[r2SCAN] NiAl (Pm-3m), Ar trapped at a vacancy of Ni, Ar next to 8 Al and 6 Ni (remark: rough, from a coarse k-mesh): defect relaxation volume = 15.6 Å^3